| compound | space group | case | method | remark | result |
|---|---|---|---|---|---|
| Al5 As3 Sb2 | Cm, #8 | Te-on-As substitution (site 1 of 2), 1 in 15 | MACE-MPA-0+D3(BJ) (machine-learned potential) | - | substitution energy 0.3 eV |
| Si1 Sr1 Zn1 | P6₃/mmc, #194 | - | DFT-HSE06 | - | density of states within about 0.4 eV of the Fermi energy 0.155 states/eV per atom |
| nickel metavanadate (NiV₂O₆) | C2/c, #15 | (001)-oriented surface, 10.6 Å film | mBEEF | doubtful: it includes the strain energy of another functional's geometry | γ_surf 0.8 J m⁻² |
| Co7 Ti2 | Fmmm, #69 | (001)-oriented surface, 17.4 Å film | DFT-r2SCAN | doubtful | γ_surf 2.5 J m⁻² |
| ilmenite nickel titanium oxide | - | Ga-on-Ti substitution, 1 in 8 | DFT-r2SCAN | not the ground state | substitution energy 5.4 eV |
| yttrium monoxide (YO) | R3̄m, #166 | neutral Y vacancy (14-fold site), 28-atom cell | r2SCAN+D3(BJ)-ATM | - | total spin moment m_s of the cell 1 μ_B; maximum site-projected spin moment 0.027 μ_B |
| MnAl3 | I4/mmm | Zn substituting for Al (site 1 of 2), 1 in 27 | DFT-PBEsol | - | substitution energy -0.1 eV |
| Cd1 S3 Se1 Zn3 | Cm, #8 | - | r2SCAN-L | - | calculated largest spacing between adjacent energy levels near the Fermi level 1.790 eV; calculated energy gap between occupied and unoccupied states 1.790 eV |